Computed values

| crystal | space group | system | functional | result |
|---|---|---|---|---|
| ZnMgO2 | R-3m, no. 166 | (0001) biaxial strain, ε = +0.8% | MACE-MPA-0 (machine-learned potential) | energy relative to the unstrained cell 1.311 meV/atom; mean in-plane stress, positive in tension 2.616 GPa |
| BiPd2SrP | I4mm, no. 107 | - | r²SCAN | formation energy -0.70 eV per atom |